First-principles data

According to r2SCAN+rVV10, a single Ta atom adsorbed on Mo(110) precovered with a (2×1) half monolayer of O in threefold hollows (allowing chemical reaction with the surface) (remark: this method missed its lab check; it reacts with the surface, and a lower structure may well be missing) has an adatom binding energy E_b, free-atom reference (positive = bound) of 6.89 eV.
According to r2SCAN+rVV10, a single Co adatom on Si(100)-(2×1), with one Cl on each dimer atom (including any reaction with the surface) (remark: this method missed its lab check; an atom lies within the surface; it reacts with the surface, and a lower structure may well be missing) has an adatom binding energy E_b, free-atom reference (positive = bound) of 3.48 eV.
According to HSE06+D3(BJ)//r2SCAN+rVV10, a single iron adatom on the clean (100) surface of germanium with a p(2×2) buckled-dimer reconstruction (allowing chemical reaction with the surface) (remark: the same calculation in r2SCAN+rVV10 missed its lab check; may include a change of the surface itself; an atom lies within the surface; it reacts with the surface, and a lower structure may well be missing) has an adatom binding energy E_b, free-atom reference (positive = bound) of 3.16 eV.
According to GGA-PBEsol, a single Sb adatom on hydroxylated α-Al2O3(0001), with 15.3 bridging OH per nm² (prior to any reaction with the substrate) (remark: the same calculation in r2SCAN+rVV10 missed its lab check) has an adatom binding energy E_b, free-atom reference (positive = bound) of 0.59 eV.
According to r2SCAN+rVV10, the Zn adatom on single-layer 1T-HfS2 (prior to any reaction with the substrate) (remark: this method missed its lab check) has an adatom binding energy E_b, free-atom reference (positive = bound) of 0.18 eV.